First-principles data

Cl located at the Σ7 (321)[1̄11] symmetrical tilt grain boundary in body-centred cubic Mo, substituting on the most compressed Mo site, one solute atom per 0.93 nm² / r²SCAN (remark: this method missed its lab check) / segregation energy from substitutional solution in bulk molybdenum (negative when the solute is bound): -1.95 eV